{"formula": "amorphous SiO2 with 1.4 free OH per nm²", "case": "ligand transfer O* + TiF4 → O-TiF3* + F*, which hands F to a top Si atom (originally bonded to 4 O), 1.45 nm² cell", "xc": "transition-state theory on RPBE//r2SCAN+rVV10", "remark": "not checked against measurements; a higher saddle may lie on the way; one patch of a glass that a learned potential made; the barrier may be largely the molecule's release from another site; the site is in a strained three-membered ring; the surface is metastable, as it has a lower form", "log10 of the reaction rate per free site (s⁻¹) from the gas at 1 Torr and 150 °C": -9.0, "log10 of the reaction rate per free site (s⁻¹) from the gas at 1 Torr and 250 °C": -7.2, "log10 of the reaction rate per free site (s⁻¹) from the gas at 1 Torr and 350 °C": -5.9}
{"formula": "L10 PtCd", "xc": "r2SCAN + Boltzmann transport", "remark": "this method missed its lab check", "a-axis electron mean free path at 295 K, ρλ/ρph [nm]": 28.2, "electron mean free path in the c direction at 295 K, as the ρλ product over the electron-phonon resistivity [nm]": 35.0, "a-axis electron mean free path at 295 K (current-weighted average) [nm]": 31.3, "c-axis electron mean free path at 295 K (current-weighted average) [nm]": 36.5}
{"formula": "amorphous In-Ga-Zn oxide (In:Ga:Zn = 1:1:2)", "case": "Zn atom (neighbours O at 1.93, 1.98, 2.09 and 2.25 Å; nearest metal Zn at 2.87 Å; 1.9 Å from the defect) at an O vacancy (charge +1; the missing O was bonded to 1 In and 2 Zn; nearest metals Zn at 1.9 Å, In at 2.0 Å, Zn at 2.4 Å, Zn at 2.8 Å and In at 3.4 Å)", "xc": "DFT-r2SCAN", "remark": "a learned potential made the glass; this form is never the stable one in HSE06", "s contribution to the local spin moment in the PAW sphere [electrons]": 0.014, "p-orbital spin population in the atom's PAW sphere [electrons]": 0.020, "l = 2 spin population in the atom's PAW augmentation sphere [electrons]": 0.015}
{"formula": "antimony-doped silicon (Fd-3m) with a substitutional dopant concentration of 2.3×10²⁰ cm⁻³ (0.463 at.%)", "case": "periodic array of neutral dopants, at the undoped r2SCAN lattice, no spin-orbit coupling", "xc": "LAK on r2SCAN geometries", "remark": "the same calculation in HSE06 missed its lab check", "electron optical mass (pristine host, rigid-band model, same carrier concentration) [m_0]": 0.317, "bare plasma frequency ωp of the pristine host under rigid-band n-type doping to the same carrier density [eV]": 0.999}
{"formula": "Rh adatom on a free-standing 1H-TaS2 monolayer containing a single top-layer S vacancy", "xc": "rev-vdW-DF2", "remark": "the same calculation in r2SCAN+rVV10 missed its lab check", "Eb at the lowest-energy site, relative to the free atom (positive = bound) [eV]": 5.52, "ETS (through-sheet penetration, free atom = 0) [eV]": -3.42, "energy at the most stable site relative to bulk Rh [eV]": 0.59, "E_f of the penetration transition state (μ_Rh = bulk Rh) [eV]": 2.70, "most favourable site energy, adatom on the perfect sheet taken as zero [eV]": -0.86, "relative energy of the pass-through transition state (zero: adatom on pristine sheet) [eV]": 1.24}
{"formula": "clean Si(001)-2×1", "case": "reaction SbH3(g) → SbH2* + H* (dissociative adsorption) at neighbouring atoms of two dimers in one row (bare Si and bare Si), 2.36 nm² cell", "xc": "HSE06-D3(BJ)//r2SCAN+rVV10", "remark": "not checked against measurements; a state with two lone dangling bonds may have a lower, spin-polarized form", "energy change on going from the separated reactants to the product [eV]": -2.61}
{"formula": "β-Si3N4(0001) with 6.0 OH and 6.0 NH per nm², carrying the product of O-H* + MoO2(acac)2 → O-MoO2(acac)* + Hacac", "case": "reaction MoO2(acac)* + H2 → MoHO2* + Hacac, 1.50 nm² cell", "xc": "optB88-vdW//r2SCAN+rVV10", "remark": "not checked against measurements; the slab has a lower form", "transition-state energy relative to the adsorbed state [eV]": 1.27, "transition-state energy relative to the separated reactants [eV]": 1.22, "reaction energy before product desorption, relative to the separated reactants [eV]": 0.92, "ΔEr for non-interacting reactants going to non-interacting products [eV]": 1.91, "E_des of the gaseous product [eV]": 0.98}
{"formula": "amorphous Al2O3 surface with an OH density of 7.2 nm⁻²", "case": "reaction [C6H6N]* + W(CO)6 → [C6H6N]W(CO)5* + CO at a full inhibitor layer of aniline (bound by aniline + OH* → C6H6N* + H2O; 4.5 per nm²), 1.11 nm² cell, gas at 10 Pa", "xc": "transition-state theory on rev-vdW-DF2//r2SCAN+rVV10", "remark": "not checked against measurements; a structure isn't fully relaxed; from a constrained structure, not a true saddle; one patch of a glass that a learned potential made; the final products' energy is unknown; the slab has a lower form; with estimated vibrations", "log10 of the net rate per site in s⁻¹ at 150 °C, for this reaction in the absence of competing ones": -58.0, "log10 of the net rate per site in s⁻¹ at 250 °C, for this reaction in the absence of competing ones": -47.0, "log10 of the net rate per site in s⁻¹ at 350 °C, for this reaction in the absence of competing ones": -39.5}
{"formula": "COOH(ads) on PhEt/Mo(110) (PhEt coverage 1.7 nm⁻²)", "case": "1.75 nm² cell, PhEt: ethylbenzene", "xc": "rev-vdW-DF2", "remark": "this method missed its lab check on clean surfaces; the search may have missed a lower arrangement of the layer", "formation energy taking H2O(g), CH4(g) and H2(g) as reference states [eV]": 0.42}
{"formula": "thermal ALD of CuAl2 on Al-terminated θ-CuAl2(001) from Cu(P(CH3)3)Cp, then Al(N(CH3)2)3, then H2", "case": "doses: 10 Pa for 2 s then 100 Pa for 10 s then 100 Pa for 10 s, with 5 s purges", "xc": "a mean-field microkinetic model on r2SCAN+rVV10//rev-vdW-DF2 (worse than guessing on published processes)", "remark": "this model missed its lab check; the precursor already loosens a ligand as it lands; the model has no sink for the precursor's carbon, so any that stays limits growth; saturation is unsure, as dense layers rebuild the surface; self-limited growth, off the film's composition, with solid AlN favoured; not yet steady", "net Al GPC at 300 °C [atoms/nm²]": 0.76, "net Cu GPC at 300 °C [atoms/nm²]": 0.71}
{"formula": "the reaction 13/6 [Al(N(CH3)2)3]2(g) + TiBr4(g) → Al3Ti(s) + 4/3 AlBr3(g) + 13 CH3NCH2(g) + 13/2 H2(g)", "xc": "ωB97M-V with measured sublimation enthalpies and rev-vdW-DF2's formation energy of the solid", "remark": "this method missed its lab check", "ΔrH(298 K) [eV]": 20.90}
{"formula": "5-layer stack of WS2 in AbA CaC AbA BcB CbC stacking", "case": "sites lettered from the bottom, anions in capitals", "xc": "DFT (LDA)", "remark": "not checked against measurements", "distance between neighboring atomic planes at the interface of layers 1 and 2 from the bottom [Å]": 2.939, "distance between neighboring atomic planes at the interface of layers 2 and 3 from the bottom [Å]": 2.942, "distance between neighboring atomic planes at the interface of layers 3 and 4 from the bottom [Å]": 2.940, "distance between neighboring atomic planes at the interface of layers 4 and 5 from the bottom [Å]": 2.948}
{"formula": "clean Ru(0001)", "case": "reaction CCTBA → Co2(CO)5(C6H10)* + CO* (CCTBA = dicobalt hexacarbonyl tert-butylacetylene), 1.01 nm² cell", "xc": "rev-vdW-DF2//r2SCAN+rVV10", "remark": "not checked against measurements; other bonds change too", "reaction energy from the separated reactants to the adsorbed products, with the surface annealed [eV]": -6.69}
{"formula": "amorphous gallium zinc oxide with an atomic Ga:Zn ratio of 1:5", "case": "O atom (bonded to 4 Zn; 3.12 Å from the defect) at interstitial H (charge +1; as a hydroxyl; nearest metals Zn at 2.4 Å, Zn at 2.5 Å, Zn at 2.5 Å, Zn at 2.6 Å and Zn at 2.6 Å)", "xc": "HSE06 on r2SCAN geometries", "remark": "such values missed their lab check; a learned potential made the glass", "¹⁷O C_Q [MHz]": -0.38}
{"formula": "the reaction CH3CCHCCH* → CH2CCHCCH* + H* on Al/Co-terminated CoAl(110)", "xc": "harmonic transition-state theory on RPBE//rev-vdW-DF2", "log10 of the forward rate constant in s⁻¹ at 200 °C": 3.7, "log10 of the forward rate constant in s⁻¹ at 300 °C": 5.2, "log10 of the forward rate constant in s⁻¹ at 400 °C": 6.3, "lg(k_rev/s⁻¹) at 300 °C, site-normalised, unit coverages": 3.1}
{"formula": "7-layer stack of BN in Ab Bc Ca Ab Bc Ca Ab stacking", "case": "sites lettered from the bottom, anions in capitals", "xc": "optB86b-vdW", "remark": "not checked against measurements", "a (constrained to the monolayer lattice constant aML) [Å]": 2.510, "binding energy per interface between layers [meV/Å²]": 25.72, "Δφ (electrostatic potential in vacuum, above minus below) [mV]": 871.8, "out-of-plane 2D polarization (positive upward) [pC/m]": 7.719}